formula, case, method, remark, result
Cu(dmap)2 adsorbed on Al-terminated θ-CuAl2(001) precovered with 15.9 Al per nm², "1.83 nm² cell, dmap: 1-dimethylamino-2-propoxide", r²SCAN+rVV10//rev-vdW-DF2, the same calculation in rev-vdW-DF2 missed its lab check on clean surfaces; an adsorbed state may be short-lived, adsorption energy E_ads (negative = bound) -4.43 eV; adsorption energy difference from the bare surface (positive if weaker) 0.18 eV
"ZnMe2 adsorbed on Ru(0001), with a quarter layer of O in hcp hollows (2×2)", "coverage 0.99 × 10¹⁴ cm⁻², molecular state", vdW-DF2, "not checked against measurements; at best metastable, as a reacted form is lower in r2SCAN+rVV10", adsorption energy (negative if bound) -0.50 eV
NH adsorbed on β-Si3N4(0001) with 6.0 NH2 and 6.0 NH per nm², "coverage 0.67 × 10¹⁴ cm⁻², molecular state", rev-vdW-DF2//r²SCAN+rVV10, "not checked against measurements; at best metastable, as a reacted form is lower in r2SCAN+rVV10", adsorption energy (negative if bound) -1.56 eV
"AlEt3 adsorbed on Si(111), with one CH3 on each top Si atom", "coverage 0.87 × 10¹⁴ cm⁻², molecular state", rev-vdW-DF2//r²SCAN+rVV10, "not checked against measurements; counts from the monomer, though the vapour can be largely dimers", adsorption energy (negative if bound) -0.55 eV